[GFN1-xTB (tight binding)] NiSi₂ in Fm-3m, No. 225, under uniaxial strain of -1% in the [111] direction: lowest optical phonon frequency at Γ (imaginary shown as negative) = 175.1 cm-1
[PET-OMat-S+D3(BJ) (machine-learned potential)] rhombohedral LaAlO₃, +1% equibiaxial strain in (0001): lowest optical phonon frequency at Γ (imaginary shown as negative) = -27.71 cm-1
[AM05] YSc₂InN₄ in I4/mmm, No. 139, [110]–[001] shear strain: +6.75%: lowest optical phonon frequency at Γ (imaginary shown as negative) = 80.55 cm-1
[CHGNet 0.3.0 (machine-learned potential)] TiSiO4 in Cmmm: lowest optical phonon frequency at Γ (imaginary shown as negative) = -90.14 cm-1
[optB88-vdW] PbSnSSe in R3m: lowest optical phonon frequency at Γ (imaginary shown as negative) = 37.33 cm-1
[SevenNet-0 (machine-learned potential)] Ba₃SrZr₂Nb₂O₁₂ in I4mm, No. 107: lowest optical phonon frequency at Γ (imaginary shown as negative) = -76.88 cm-1
[PBE+D3(BJ)] CaMgAsI in Pmm2, No. 25, +2% equibiaxial strain in (001): lowest optical phonon frequency at Γ (imaginary shown as negative) = 38.47 cm-1
[PET-OMat-S (machine-learned potential)] Co₂Mn in I4/mcm, No. 140: lowest optical phonon frequency at Γ (imaginary shown as negative) = 50.37 cm-1
[PBEsol] Hf₃TiO₈ in Cmmm, No. 65: lowest optical phonon frequency at Γ (imaginary shown as negative) = -264.4 cm-1
[PBEsol] Cu₄In₃AlO₈ in P2/m, No. 10: lowest optical phonon frequency at Γ (imaginary shown as negative) = 45.78 cm-1
[PET-MAD-S 1.6 (machine-learned potential)] Sr₂Ta₂Ir₄Ga in C2/m, No. 12: lowest optical phonon frequency at Γ (imaginary shown as negative) = 72.35 cm-1
[SevenNet-l3i5+D3(BJ) (machine-learned potential)] CaSnO₂ in P4mm, No. 99: lowest optical phonon frequency at Γ (imaginary shown as negative) = 143.3 cm-1
[PBEsol] KLiTe in P4/nmm, No. 129: lowest optical phonon frequency at Γ (imaginary shown as negative) = 68.44 cm-1, average ε_∞ = 4.596, polarization-averaged long-wavelength refractive index = 2.144, birefringence n_∥ − n_⊥ relative to the optic axis = -0.081
[SevenNet-l3i5 (machine-learned potential)] Ge₃Sb₄ in I-43d, No. 220: lowest optical phonon frequency at Γ (imaginary shown as negative) = 17.34 cm-1
[PET-OMat-S (machine-learned potential)] MnIn₂O₄ in Fd-3m, No. 227, (001) plane strained biaxially by +1.5%, remaining dimensions unchanged: lowest optical phonon frequency at Γ (imaginary shown as negative) = 78.57 cm-1
[Stillinger-Weber (force field)] Zn₂SeTe in R3m, No. 160, -2% equibiaxial strain in (0001): lowest optical phonon frequency at Γ (imaginary shown as negative) = 75.90 cm-1
[r2SCAN] BSb, nanosheet: lowest optical phonon frequency at Γ (imaginary shown as negative) = 92.35 cm-1
[r2SCAN] In₃ScAl₂N₆ in P31m, No. 157: lowest optical phonon frequency at Γ (imaginary shown as negative) = 137.0 cm-1, average ε_∞ = 5.815, polarization-averaged long-wavelength refractive index = 2.411
[MACE-MPA-0 (machine-learned potential)] YNbO4 in P-4m2: lowest optical phonon frequency at Γ (imaginary shown as negative) = -182.6 cm-1
[PBEsol] K₄ZnP₂ in R-3m, No. 166, (0001) plane strained biaxially by +1%, remaining dimensions unchanged: lowest optical phonon frequency at Γ (imaginary shown as negative) = 51.24 cm-1
[SevenNet-0 (machine-learned potential)] Hg2SSe in P4/mmm: lowest optical phonon frequency at Γ (imaginary shown as negative) = -68.46 cm-1
[PBEsol] Sr2ZrSnO6 in Fm-3m, on the lattice of Ba2ZrSnO6: lowest optical phonon frequency at Γ (imaginary shown as negative) = -149.7 cm-1
[GFN1-xTB (tight binding)] fluorite-type CoSi2 in Fm-3m: lowest optical phonon frequency at Γ (imaginary shown as negative) = 308.6 cm-1
[SevenNet-0+D3(BJ) (machine-learned potential)] TiSnS₄ in P-3m1, No. 164, +1.6% equibiaxial strain in (0001): lowest optical phonon frequency at Γ (imaginary shown as negative) = 28.05 cm-1